Pt dopant on the interfacial Mo site of the MoSi$_2$(001)/Si(110) contact (1.59×10¹⁴ per cm²) was studied in HSE06 hybrid DFT (remark: a lone dopant may differ; an idealized interface; the same calculation in r2SCAN failed its lab check), where its shift of the electron barrier (doped less clean) equals 0.05 eV.

Within r2SCAN meta-GGA, interfacial Ga on Si lattice sites at the Al(001)/Si(001) contact (1.69×10¹⁴ per cm²) (remark: another sort of site lies lower; an idealized interface; this method failed its lab check) is found to have a shift of the electron barrier (doped less clean) of 0.03 eV.

Within r2SCAN meta-GGA, Si(001)/CoSi$_2$(001) heterointerface of the sevenfold type with Al atoms occupying Si sites (1.69×10¹⁴ per cm²) (remark: another sort of site lies lower; an idealized interface; this method failed its lab check) is found to have a shift of the electron barrier (doped less clean) of 0.02 eV.

Y dopant on the interfacial Ni site of the NiSi(001)/Si(001) contact (1.12×10¹⁴ per cm²) was studied in r2SCAN meta-GGA (remark: another sort of site lies lower; an idealized interface; this method failed its lab check), where its shift of the electron barrier (doped less clean) equals -0.24 eV.

Ge→B substitution at the NiGe(001)/Ge(001) junction interface (1.03×10¹⁴ per cm²) was studied in r2SCAN meta-GGA (remark: another sort of site lies lower; the Fermi level reaches a band edge; an idealized interface; this method failed its lab check), where its shift of the electron barrier (doped less clean) equals 0.00 eV.

Within r2SCAN meta-GGA, As-terminated ErAs(001)/GaAs(001) contact with O dopant on the interfacial As site (0.78×10¹⁴ per cm²) (remark: the Fermi level reaches a band edge; an idealized interface; this method failed its lab check on Si and Ge) is found to have a shift of the electron barrier (doped less clean) of -0.01 eV.

Si substituting for Ge at the NiGe(212)/Ge(001) interface (1.55×10¹⁴ per cm²) was studied in r2SCAN meta-GGA (remark: the Fermi level reaches a band edge; an idealized interface; this method failed its lab check), where its shift of the electron barrier (doped less clean) equals 0.02 eV.

Within r2SCAN meta-GGA, TiN(111)/4H-SiC(0001) contact with interfacial Pt_Ti substitution (0.76×10¹⁴ per cm²) (remark: an idealized interface; this method failed its lab check on Si and Ge) is found to have a shift of the electron barrier (doped less clean) of -0.09 eV.

N substituting for Si at the TiSi(010)/Si(110) interface (1.59×10¹⁴ per cm²) was studied in HSE06 hybrid DFT (remark: another sort of site lies lower; a nearly equal site gives another shift; an idealized interface; the same calculation in r2SCAN failed its lab check), where its shift of the electron barrier (doped less clean) equals 0.43 eV.

Mg in place of Ga at the interface of ErAs(001) on GaAs(001), ending in As (1.56×10¹⁴ per cm²) was studied in r2SCAN meta-GGA (remark: the Fermi level reaches a band edge; an idealized interface; this method failed its lab check on Si and Ge), where its shift of the electron barrier (doped less clean) equals -0.01 eV.

F_i at the NiSi(212)/Si(001) interface (1.69×10¹⁴ per cm²) was studied in r2SCAN meta-GGA (remark: another sort of site lies lower; a lone dopant may differ; an idealized interface; this method failed its lab check), where its shift of the electron barrier (doped less clean) equals 0.11 eV.

N substituting for Si at the Ti$_5$Si$_3$(10$\bar{1}$1)/Si(001) interface (1.69×10¹⁴ per cm²) was studied in HSE06 hybrid DFT (remark: another sort of site lies lower; an idealized interface; the same calculation in r2SCAN failed its lab check), where its shift of the electron barrier (doped less clean) equals 0.01 eV.